{"formula": "Cs2S3 (dicesium trisulfide)", "sg": "Cmc21", "case": "(100) surface, 11.4 Å thin film", "xc": "DFT-PBEsol", "EA [eV]": 2.84}
{"formula": "GeSe6Sn2", "sg": "C2/m", "case": "ultrathin sheet, 2-layer stack", "xc": "revTPSS", "EA [eV]": 5.54}
{"formula": "SiP", "case": "sheet", "xc": "DFT-PBE", "EA [eV]": 3.95}
{"formula": "ZnGeN2 (zinc germanium nitride)", "sg": "R3m", "case": "(11-20) surface, 6.4 Å thin film", "xc": "BLYP", "EA [eV]": 4.58}
{"formula": "BiLi2NbO6", "sg": "R-3", "case": "(11-20) surface, 10.5 Å thin film", "xc": "DFT-PBE", "EA [eV]": 6.28}
{"formula": "AsHg3ISSe3", "sg": "P63mc", "case": "ultrathin sheet, 3-layer stack", "xc": "r²SCAN+D3(BJ)", "remark": "doubtful", "EA [eV]": 3.94}
{"formula": "2H-tungsten ditelluride", "case": "ultrathin sheet, 4-layer stack", "xc": "DFT-PBE", "EA [eV]": 3.63}
{"formula": "zinc blende aluminum antimonide", "case": "(110) surface, 8.7 Å thin film", "xc": "HSEsol", "EA [eV]": 4.06, "experimental value": "electron affinity = 3.65 eV (single crystal, (110) face, photoelectric threshold minus gap)"}